Simulation summary

In5Ga2As7 (R3m) by PET-OMat-S (machine-learned potential) → shear modulus (VRH average) 27.25 GPa, isotropic Young's modulus in the Voigt–Reuss–Hill (VRH) scheme 69.43 GPa, single-crystal elastic constant C11 91.68 GPa, single-crystal elastic constant C12 32.95 GPa, single-crystal elastic constant C13 27.62 GPa, single-crystal elastic constant C33 100.8 GPa
Ni3PdPt4Sn4 (Cm) by PET-OMat-S (machine-learned potential) → shear modulus (VRH average) 35.41 GPa, isotropic Young's modulus in the Voigt–Reuss–Hill (VRH) scheme 96.72 GPa, maximum zone-centre phonon frequency ω_max of the modelled cell 223.0 cm^-1, νH 0.366, longitudinal wave velocity of the polycrystalline aggregate 3.630 km/s, transverse elastic wave velocity in the polycrystal 1.671 km/s